Rh2SbTe2 [P63/mmc, no. 194] by r²SCAN+rVV10 → electrons per atom (filled shells, Rh 4d) 8.4, band centre from the Fermi level (filled shells, Rh 4d) -2.82 eV, electrons per atom (filled shells, Sb 5s) 1.6, band centre from the Fermi level (filled shells, Sb 5s) -10.07 eV, electrons per atom (filled shells, Sb 5p) 3.2, band centre from the Fermi level (filled shells, Sb 5p) -4.00 eV
SOBr2 [Pca21, no. 29] by r²SCAN+rVV10 → electron density of states mass 6.2 m_e, effective density of conduction states at 300 K 3.9e+20 per cm³, distance to the next conduction band 0.00 eV, hole mass 8.1 m_e, hole density of states mass 7.8 m_e, effective density of valence states at 300 K 5.5e+20 per cm³
Na2TlPSe4 [P-421c, no. 114] by r²SCAN+rVV10 → field gradient Vzz (P) -0.28 ×10²¹ V/m², field gradient's asymmetry (P) 0.00, field gradient Vzz (Se) 46.8 ×10²¹ V/m², field gradient's asymmetry (Se) 0.18
Pt2ZrIn [Fm-3m, no. 225] by r²SCAN → colour CIELAB (L*) 67, colour CIELAB (a*) 2, colour CIELAB (b*) 2, colour CIELAB (C*) 3
CsBa(CO3)2 [C2/c] by r²SCAN → nearest neighbours (C–O) 1.27 Å, nearest neighbours (Ba–O) 2.70 Å, nearest neighbours (Cs–O) 3.12 Å
WTe3O12 [P-1, no. 2] by r²SCAN → mean electron effective mass 0.78 m_e
Ag2SeF6 [C2/m, no. 12] by r²SCAN → volume 15 Å³/atom
Ca2Au6Sn3 [P-62m] by r²SCAN → width of hyperbolic range 0.00 eV, mean interband ε2 from 800 to 2500 nm 44
La2NiPd [P21/m, no. 11] by r²SCAN (remark: metallic, and in good metals electrons carry most of the heat) → bulk over shear modulus 4.59, longitudinal sound speed 3.31 km/s, transverse sound speed 1.36 km/s, mean sound speed 1.54 km/s, Debye temperature 159 K, minimum lattice thermal conductivity 0.40 W/(m K)
potassium phthalimide [P21/c, no. 14] by r²SCAN+rVV10 → electron mass within layers 5.1 m_e, electron density of states mass 6.6 m_e, effective density of conduction states at 300 K 4.2e+20 per cm³, distance to the next conduction band 0.00 eV, hole mass 7.1 m_e, hole mass within layers 5.9 m_e
RhIr2Pt [P4mm, no. 99] by r²SCAN → formation energy 0.0 eV/atom
Tl3Pu2VSe6 [C2/m] by r²SCAN+rVV10 → volume 27 Å³/atom
ordered InSe0.75S0.25 [Pmn21, no. 31] by r²SCAN+rVV10 → field gradient Vzz (S) -9.67 ×10²¹ V/m², field gradient's asymmetry (S) 0.45, quadrupole coupling size (S) 16.2 MHz, highest NQR line (S) 8.38 MHz
Sr3MnSb2O9 [P-3m1, no. 164] by r²SCAN+U → quadrupole coupling size (Sb) 71.6 MHz, highest NQR line (Sb) 21.5 MHz
La2CoF8 [C2/m, no. 12] by r²SCAN+U → electron mass (at 23° from [10−1]) 20 m_e, electron mass (at 18° from [101]) 28 m_e, electron mass (along b) 40 m_e
beta-Mn2V2O7 [C2/m] by r²SCAN+U → field gradient Vzz (Mn) 2.65 ×10²¹ V/m², field gradient's asymmetry (Mn) 0.33, quadrupole coupling size (Mn) 21.1 MHz, highest NQR line (Mn) 6.21 MHz, field gradient Vzz (V) 6.77 ×10²¹ V/m², field gradient's asymmetry (V) 0.16
CoCrWO6 [P42nm, no. 102] by r²SCAN+U → mean electron effective mass 1.10 m_e
MgVNi2 [P4/mmm, no. 123] by r²SCAN → resistivity times mean free path along worst axis 16.2 ×10⁻¹⁶ Ω m²
WNi2Rh3 [Cmmm, no. 65] by r²SCAN → site moments (W) -0.06 μB, site moments (Ni) 0.59 μB
La2Ag5Zn3 [Ibam, no. 72] by r²SCAN → computed band gap 0.0 eV
TiTa3N4 [Pm-3m, no. 221] by r²SCAN → volume 10 Å³/atom
Na2ZrGeS5 [Cmc21, no. 36] by r²SCAN → energy above hull 48 meV/atom, cohesive energy 4.17 eV/atom, density 3.01 g/cm³
NiPt2Cu2 [C2/m] by r²SCAN (remark: metallic, and in good metals electrons carry most of the heat) → bulk over shear modulus 3.29, longitudinal sound speed 4.44 km/s, transverse sound speed 2.07 km/s, mean sound speed 2.33 km/s, Debye temperature 295 K, minimum lattice thermal conductivity 0.86 W/(m K)
Y5PtCu4 [P4/mmm] by r²SCAN → bulk modulus 82 GPa